Calculated properties

Within r²SCAN, the (11-1) surface of BaCaPd4Si4 [C2] is found to have an E_surf of 0.9 J m⁻².
Within r²SCAN, the (021) surface of TiNbAl2 [Cmmm] is found to have an E_surf of 1.9 J m⁻².
Within r2SCAN+rVV10, the (101) surface of Tl2Cd5Te8 [I-4m2] (remark: may be polar) is found to have an E_surf of 0.4 J m⁻².
Within r²SCAN, the (011) surface plane of gallium aluminum oxide (GaAlO3) [P21/c] is found to have an E_surf of 1.7 J m⁻².
The (211) surface of NiGa2 [Im-3m] (no spin) was studied in r²SCAN, where its E_surf equals 1.1 J m⁻².
Within r²SCAN, the (101) surface plane of cadmium aluminum lead arsenide (CdAl3PbAs5) [P1] is found to have an E_surf of 0.7 J m⁻².
Within r²SCAN, the (10-12) surface plane of indium hafnium nitride (InHf3N2) [P63/mmc] is found to have an E_surf of 1.7 J m⁻².
Within r²SCAN, Hf (110) [Im-3m] (remark: perhaps lowered by a distortion) is found to have an E_surf of 1.8 J m⁻².
CaThGe3O9 (0001) [R-3] was studied in r²SCAN, where its E_surf equals 0.8 J m⁻².
Within r²SCAN, the (110) surface of CaLaGaO4 [Pnma] is found to have an E_surf of 1.3 J m⁻².
The (100) surface plane of yttrium rhodium selenide (Y4RhSe3) [I4/mmm] was studied in r²SCAN, where its E_surf equals 0.6 J m⁻².
Within r²SCAN, the (20-21) surface plane of sodium rhodium fluoride (Na2RhF6) [P-31m] (remark: perhaps lowered by a distortion) is found to have an E_surf of 0.3 J m⁻².